Q: What does r²SCAN give for wurtzite-stannite Cu2HgSiSe4?
A: The net magnetic moment μ is 0.00 μB/atom.